DFT results

DFT (PBEsol) run on monoclinic Ni₃PtGe₂Si₂ (Pm, monoclinic), -1% axial strain in the [010] direction finished: longest distance from Ge to its first shell of neighbours = 2.877 Å, mean transverse strain = 0.388 %
DFT (PBEsol) run on monoclinic MgNa₂GeO₄ (C2/m, monoclinic), (001) biaxial strain, ε = +1.5% finished: longest distance from Ge to its first shell of neighbours = 2.014 Å, strain normal to the (001) plane = -0.618 %
DFT (r2SCAN) run on orthorhombic Ge₃SiO₈ (Cmmm, orthorhombic) finished: longest distance from Ge to its first shell of neighbours = 1.914 Å
DFT (r2SCAN) run on monoclinic Ni₃CoGeSi₃ (Pm, monoclinic), (010) biaxial strain, ε = +1% finished: longest distance from Ge to its first shell of neighbours = 2.648 Å, strain normal to the (010) plane = -1.617 %
DFT (PBEsol) run on triclinic SnAuPtGe₇ (P1, triclinic) finished: longest distance from Ge to its first shell of neighbours = 3.386 Å
DFT (PBEsol) run on monoclinic GeSi₃O₈ (P2/m, monoclinic), (001) biaxial strain, ε = +1% finished: longest distance from Ge to its first shell of neighbours = 1.928 Å, strain normal to the (001) plane = -0.943 %
DFT (PBE) run on monoclinic GeSi₃ (Pm, monoclinic), (001) biaxial strain, ε = -1.5% finished: longest distance from Ge to its first shell of neighbours = 2.437 Å, strain normal to the (001) plane = 0.617 %
DFT (PBEsol) run on monoclinic Sn₃Ge₃N₈ (Pm, monoclinic), (001) biaxial strain, ε = -1% finished: longest distance from Ge to its first shell of neighbours = 1.898 Å, strain normal to the (001) plane = 0.777 %
rev-vdW-DF2 run on monoclinic Mg₃GeO₄ (Cm, monoclinic), (010) biaxial strain, ε = -1.5% finished: longest distance from Ge to its first shell of neighbours = 1.902 Å, strain normal to the (010) plane = 0.782 %
DFT (PBEsol) run on orthorhombic NiIrGe₂ (Pmn2₁, orthorhombic) finished: longest distance from Ge to its first shell of neighbours = 2.590 Å
DFT (PBEsol) run on monoclinic Sn₃SiGe₄ (Cm, monoclinic), -1.5% axial strain in the [010] direction finished: longest distance from Ge to its first shell of neighbours = 2.649 Å, mean transverse strain = 0.424 %
DFT (PBE) run on orthorhombic MgGeN₂, (001) biaxial strain, ε = -1.5% finished: longest distance from Ge to its first shell of neighbours = 1.883 Å, strain normal to the (001) plane = 0.884 %
DFT (PBEsol) run on orthorhombic Pt₂GeSi (Pmn2₁, orthorhombic), -0.75% axial strain in the [010] direction finished: longest distance from Ge to its first shell of neighbours = 2.944 Å, mean transverse strain = 0.268 %
DFT (r2SCAN) run on GeSi7 (Pm), -2.4% uniaxial strain along [001] finished: longest distance from Ge to its first shell of neighbours = 2.405 Å, mean transverse strain = 0.446 %
DFT (PBEsol) run on orthorhombic GeSiO₄ (Cmmm, orthorhombic) finished: longest distance from Ge to its first shell of neighbours = 1.923 Å